- CaZnS2 in #36: HSE06 hybrid DFT calculated band gap 3.5 eV
- YRuGaSb3 in #1, no spin: r2SCAN+rVV10 density 7.04 g/cm³, cohesive energy 4.10 eV/atom, states at Fermi level 0.186 per eV per atom
- ordered FeTe0.5Se1.5 in #6: r2SCAN+rVV10 calculated least direct gap 0.90 eV
- Ba2C3 in #12: r2SCAN meta-GGA formation energy -0.1 eV per atom
- FeIrGa in #44: r2SCAN+rVV10 magnetic moment 1.1 μB per atom
- Th5Co2Pd13(110) slab in #12, no spin: r2SCAN meta-GGA surface energy 1.6 J/m²
- KAsTeO6 in P312: r2SCAN+rVV10 formation energy -1.5 eV per atom
- cubic K2SiH6 in Fm-3m: r2SCAN meta-GGA shear modulus 13 GPa, Young's modulus 32 GPa
- Ta3O4N in P-6c2: r2SCAN meta-GGA magnetic moment 0.0 μB per atom
- CoNb8Si2Te8 in #49: r2SCAN+rVV10 largest atomic moment 1.81 μB, magnetisation 0.00 T, size of the spin polarisation at Fermi level 0.00 %, lead of parallel spins over the best other order -15 meV per magnetic atom
- K2Ag4Te3 in #12: r2SCAN+rVV10 formation energy -0.5 eV per atom
- AcInTeSe in #119: optB86b-vdW magnetic moment 0.0 μB per atom